Simulation summary

According to HSE06, BaAgGaF6 [#149] has a high-frequency relative permittivity of 2.15, a refractive index of 1.47, a birefringence Δn of 0.028, a below-bandgap Fresnel reflectance of 0.036 and a clamped-ion polarisability of 10.1 Å³ per formula unit.